Calculated properties

Task: estimate the r2SCAN result for Ga4P2SbAs (space group Cm) (1 + 1 superlattice).
Answer: theoretical density 4.880 g cm⁻³, average nearest-neighbor distance ⟨d$_{NN}$⟩ 2.415 Å, lattice parameter a 14.90 Å, b lattice parameter 4.000 Å, c-axis length 6.930 Å and cell angle beta (conventional cell) 117.7 deg

Q: What does r2SCAN give for La2NiPtGe4 (space group C2/m) (2 + 2 superlattice)?
A: The theoretical density is 8.422 g cm⁻³, the average nearest-neighbor distance ⟨d$_{NN}$⟩ is 2.599 Å, the lattice parameter a is 17.11 Å, the b lattice parameter is 4.380 Å, the c-axis length is 8.648 Å and the cell angle beta (conventional cell) is 90.05 deg.

Task: estimate the PBEsol result for IrRuO4 (space group P21) (2 + 2 superlattice).
Answer: formation energy per atom -1.0 eV/atom

Q: What does PBEsol give for Nb$_5$Mn (space group Cmmm)?
A: The density of states N(E) averaged over approximately E$_F$ ± 0.4 eV is 1.029 states/eV per atom.